At the r2SCAN+rVV10 level, a neutral La vacancy (16-fold site) in LaPtNi2 in C2/m (36-atom cell, from the pure elements) (remark: doubtful: it includes the strain energy of another functional's geometry) shows a formation enthalpy of 2.23 eV. At the GGA-PBEsol level, the (010) La3PSe2 surface in No. 12 (film thickness 19.1 Å) shows a γ_surf of 1.28 J/m^2. At the MACE-MPA-0 (machine-learned potential) level, a neutral In antisite on the As site (In_As) (site 1 of 4) in InGa5P2As4 in No. 8 (36-atom supercell, referenced to the pure elements) shows a formation enthalpy of 1.73 eV. At the GGA-PBEsol level, the (11-20) InAl3P2Sb2 surface in No. 156 (film thickness 8.3 Å) shows an IP of 5.13 eV. At the r2SCAN meta-GGA level, La2RhIn8 in No. 123 (remark: doubtful: the average over energy may be far from the value at the Fermi level itself, and can even change the other way) shows a DOS near E_F (about ±0.4 eV) of 0.396 states/eV per atom. According to revTPSS, TiAlPt10P2 in No. 139 has a theoretical electronic band gap of 0.00 eV. According to r2SCAN meta-GGA, Fe substituting for Ni (Fe_Ni) in Zr3CoNiSi3 in No. 38 (1 out of 6) has a lattice parameter a of 12.92 Å, a lattice parameter b of 3.836 Å, a length of lattice vector c of 10.01 Å, a ⟨d⟩ from the doped site to its 4 NNs of 2.318 Å and a volume change per atom of 0.026 %. At the DFT-LDA level, a neutral S vacancy (V_S) (site 6 of 6) in Zn7S6Se in No. 160 (42-atom supercell, referenced to the pure elements) (remark: doubtful: it includes the strain energy of another functional's geometry) shows a formation enthalpy of 4.37 eV. According to BEEF-vdW, the (110) Zr3AlN surface in No. 63 (film thickness 9.6 Å) (remark: doubtful: it includes the strain energy of another functional's geometry) has a γ_surf of 2.12 J/m^2. According to SOGGA, the (101) BaAl2Si2 surface in No. 139 (film thickness 16.0 Å) has a γ_surf of 0.90 J/m^2. According to r2SCAN+D3(BJ), Ce substituting for W in 2H-WSe2 in P63/mmc (1 in 8) (remark: doubtful) has a substitutional energy of 0.16 eV. At the BEEF-vdW level, Mo substituting for In (Mo_In) in D019 Ni3In (1 out of 6) shows a DOS near E_F (about ±0.4 eV) of 1.099 states/eV per atom, a total magnetic moment per cell of 0.001 μ_B and a maximum local spin moment of 0.000 μ_B. At the SevenNet-l3i5 (machine-learned potential) level, the (100) BaNiGa3 surface in No. 107 (film thickness 6.6 Å) shows a γ_surf of 0.51 J/m^2. According to N12, the (010) Cu2CdGeSeTe3 surface in No. 8 (film thickness 4.3 Å) has an EA of 3.79 eV. According to GGA-PBEsol, Fe substituting for Mn (Fe_Mn) (site 1 of 2) in ZnMnSiO5 in No. 2 (1 out of 4) (remark: not the ground state) has a total magnetic moment per cell of 13 μ_B and a maximum local spin moment of 2.963 μ_B. At the r2SCAN meta-GGA level, a neutral Al antisite on the Ga site (Al_Ga) in Ti2Rh2Ni2GaAl in No. 115 (32-atom supercell, referenced to the pure elements) shows a formation enthalpy of -0.49 eV. At the PBEsol+DMFT level, L12 Fe3Pt in Pm-3m shows a long-time d-shell moment in the paramagnet (maximum over sites) of 1.916 μ_B and a highest instantaneous on-site magnetic moment of the d electrons of 2.464 μ_B. According to r2SCAN meta-GGA, Ca2SnGeSe4 in No. 10 has a lattice parameter a of 7.237 Å, a lattice parameter b of 4.174 Å and a length of lattice vector c of 7.278 Å. At the optB88-vdW level, the (010) LuH2O2Cl surface in No. 11 (film thickness 6.9 Å) shows an IP of 7.31 eV. At the vdW-DF level, Ga substituting for Ir in Mo3Ir in Pm-3n (1 in 8) shows a DOS near E_F (about ±0.4 eV) of 1.022 states/eV per atom. According to r2SCAN meta-GGA, Na4C4PN3 in No. 42 (remark: doubtful: the cell and its end members may not have kept one structure) has a mixing energy relative to NaCN and NaCP in the Pmmn structure of 56.26 meV atom⁻¹. According to r2SCAN-L, D022 TaPd3 has a DOS near E_F (about ±0.4 eV) of 0.400 states/eV per atom. According to GGA-PBEsol, Fe9S8 in No. 225 (remark: doubtful) has a formation enthalpy of -0.49 eV atom⁻¹. At the GGA-PBEsol level, Ti8Ta6Al in No. 148 shows a second-order elastic constant C33 of 188.9 GPa, a second-order elastic constant C44 of 33.84 GPa, a ν_H of 0.381, an aggregate compressional wave velocity V_P of 4.482 km/s, a polycrystalline transverse sound velocity of 1.963 km/s and a Debye temperature Θ_D from the average sound velocity of 256.7 K. According to SevenNet-0+D3(BJ) (machine-learned potential), BaTl2O2 in No. 166 has a modulus of rigidity (Hill average) of 6.85 GPa, an aggregate Young's modulus Y (VRH) of 19.22 GPa and a ν_H of 0.402. At the GGA-PBEsol level, the (100) MnNiP surface in No. 129 (film thickness 8.4 Å) shows a DOS near E_F (about ±0.2 eV) of 0.697 states/eV per atom, a degree of spin polarisation around E_F of -32.34 % and a maximum local spin moment of 2.548 μ_B. At the rev-vdW-DF2 level, a slab cut parallel to the (110) plane of Mg2AuAg (about 9 Å thick, with cadmium in place of the outermost silver) (remark: doubtful) shows a DOS near E_F (about ±0.2 eV) of 0.303 states/eV per atom. At the r2SCAN+rVV10 level, TaPtSe3Te in No. 8 (remark: doubtful: it includes the strain energy of another functional's geometry) shows a formation enthalpy of -0.53 eV atom⁻¹. According to HSE06 hybrid DFT, As substituting for Te (As_Te) (site 2 of 2) in Cd4STe3 in No. 31 (16.7% As doping) has a theoretical max. energy gap near E_F of 1.235 eV and a theoretical E_gap (HOMO-LUMO) of 0.000 eV. According to PET-OMAD-S (machine-learned potential), a neutral W vacancy (V_W) (4-fold site) in W3B2 in No. 127 (in the tungsten-rich limit, using a cell of 30 atoms) has a formation enthalpy of 1.39 eV. According to r2SCAN+D3(BJ), the (10-10) Y2Pt4InGa surface in No. 164 (film thickness 3.8 Å) has a work function Φ of 3.66 eV. At the HSE06 hybrid DFT level, substitutional Mo (Mo_Ge) in germanium in No. 164 (1 out of 36) shows a theoretical max. energy gap near E_F of 0.724 eV, a theoretical E_gap (HOMO-LUMO) of 0.724 eV, a total magnetic moment per cell of 2 μ_B and a maximum local spin moment of 1.627 μ_B.